Computed values

* phosphorus substituted for aluminum at the coincidence interface of RhAl(110) and oxygen-terminated alpha-quartz SiO2(0001), one impurity atom per 1.25 nm², near-coincidence match of 10:6 surface cells, in-plane rotation 0°, misfit accommodated by straining SiO2 0.9% and -1.1%: r²SCAN (remark: not checked against measurements; an idealized interface, with no sites tried inside the SiO2; the partner has distorted; the conductor would break within itself first; the fracture surfaces are metastable; the bare oxygen-rich face may have a lower form) surface segregation energy of a substitutional solute from bulk RhAl onto the RhAl fracture surface (< 0 when bound) -3.69 eV